{"formula": "C18H14N2S4", "sg": "P2_1/c", "case": "+0.5% (100) biaxial strain", "xc": "vdW-DF-C09", "remark": "doubtful", "hole conductivity effective mass (directional harmonic mean) [m0]": 5.198}
{"formula": "H4GeNI3", "sg": "R3", "xc": "rev-vdW-DF2", "remark": "doubtful: it relaxed to a cell whose proportions differ from the given one's by over 8%", "hole conductivity effective mass (directional harmonic mean) [m0]": 0.190, "modulus of rigidity (Hill average) [GPa]": 5.91, "Young's modulus E in the Hill approximation [GPa]": 15.12, "C11 [GPa]": 29.80, "C12 [GPa]": 12.22}
{"formula": "Ag3AsO3", "sg": "R3c", "xc": "DFT-r2SCAN", "hole conductivity effective mass (directional harmonic mean) [m0]": 1.091}
{"formula": "CdGeNa2Se3Te", "sg": "Cm", "xc": "DFT-PBEsol", "hole conductivity effective mass (directional harmonic mean) [m0]": 0.776}
{"formula": "AlGeInMgO6", "sg": "R3", "xc": "DFT-PBEsol", "remark": "doubtful", "hole conductivity effective mass (directional harmonic mean) [m0]": 1.855}
{"formula": "Na2NiO2", "sg": "Immm", "case": "-1% (100) biaxial strain", "xc": "DFT-r2SCAN", "hole conductivity effective mass (directional harmonic mean) [m0]": 3.436, "strain energy [meV/atom]": 1.450, "average in-plane stress (tensile positive) [GPa]": -1.958}
{"formula": "ClH3Sn", "sg": "Cmc2_1", "xc": "r2SCAN+rVV10", "hole conductivity effective mass (directional harmonic mean) [m0]": 1.706}
{"formula": "hexagonal BN", "case": "uniaxial [1-100] strain of +1.5%", "xc": "rev-vdW-DF2", "remark": "doubtful", "hole conductivity effective mass (directional harmonic mean) [m0]": 0.976}